Calculated properties

compound & case & theory & remark & quadrupole coupling C_Q of ¹¹⁵In [MHz] & field-gradient asymmetry η \\
\hline
amorphous InGaZnO4 & In atom (bonded to 6 O; 3.67 Å from the defect) at an O vacancy (charge +2; the missing O was bonded to 3 In and 1 Zn; nearest metals In at 2.1 Å, Zn at 2.2 Å, In at 2.4 Å, In at 2.9 Å and Ga at 3.0 Å) & DFT (r2SCAN) & such values missed their lab check, which had only other elements; a learned potential made the glass & 315 & 0.51 \\